Computed values

rhombohedral NaNdS<sub>2</sub> [No. 166]
functional: r2SCAN meta-GGA
mean atomic volume: 24.5 A^3/atom

cubic MoRuGe [No. 216]
functional: r2SCAN meta-GGA
calculated band-gap energy: 0.00 eV

Ba3SnO [Imma]
functional: r2SCAN+rVV10
density: 5.65 g/cm³
energy relative to competing phases: -69 meV per atom
cohesive energy: 4.27 eV per atom
density of states at the Fermi energy: 0.02 per eV per atom

CaHBr [P4/nmm]
functional: a calculation of effective masses (r2SCAN on HSE06+D3's structure, without spin-orbit coupling)
hole effective mass in the lightest direction: 0.40 m₀
largest principal effective mass of holes: 2.27 m₀
separation ΔE between the top valence band and the next lower band at the hole band edge: 0.39 eV
minimum energy separation to the next conduction band for states near the CBM: 0.78 eV
smallest energy separation to the next band among states near the valence band maximum: 0.23 eV